First-principles data

Al₈C₄SO₃ [R3m] | MACE-MPA-0 (machine-learned potential) (remark: doubtful: it relaxed to a cell whose proportions differ from the given one's by over 8%) | Debye temperature from elastic constants: 526.9 K
Zn₃CdO₄ [Pm3̄m] | MACE-MPA-0 (machine-learned potential) | Debye temperature from elastic constants: 413.0 K
Cd2HgSe2S [P3m1] | Stillinger-Weber (force field) | Debye temperature from elastic constants: 236.3 K
beta-aluminum titanate | r²SCAN | Debye temperature from elastic constants: 813.3 K